Calculations on the (10-11) surface of BaAlGe in P-6m2 with r2SCAN yield a surface energy per unit area of 0.59 J/m^2.

With r2SCAN+rVV10, we obtain for the (110) surface of CsSnI3 in P4/mbm (remark: perhaps lowered by a distortion) a surface energy per unit area of 0.19 J/m^2.